| Formula | Space group | System | measured | Theory | Remark | Calculated energy band gap [eV] |
|---|---|---|---|---|---|---|
| AlB2N3 | P-6m2 | at 2 GPa | - | DFT (r2SCAN) | - | 0.00 |
| PbGeF8 | C2/m | - | - | DFT (LDA) | - | 2.11 |
| InGa2P3 | Imm2 | - | - | HSE06@PBE | - | 1.80 |
| tin monotelluride (SnTe) | - | freestanding sheet, uniaxially strained in-plane by +0.75%, normal to a shortest lattice vector | - | GLLB-SC | doubtful: the k-points may have missed a band edge, or a crossing of bands | 1.04 |
| wurtzite GaAs | P63mc | - | GaAs (zincblende, F-43m): band gap = 1.4 eV | DFT (LDA) | - | 0.45 |
| tetragonal Hf3SnO8 | P-4m2 | - | - | DFT (PBEsol) | - | 2.61 |
| tetragonal tin antimonide (SnSb) | P4/mmm | [110] axis strained by +1.5%, remaining dimensions unchanged | unstrained SnSb (phase not stated): band gap = 0 eV (a metal, no gap) | DFT (r2SCAN) | - | 0.00 |
| HfZr3O8 | I-42m | - | - | DFT (PBEsol) | - | 4.12 |